Compound & Space group & Theory & Remark & Hole effective mass mh* harmonically averaged over directions [m_e] \\
\hline
AsCsK2O4 & No. 121 & DFT (r2SCAN) & doubtful & 3.652 \\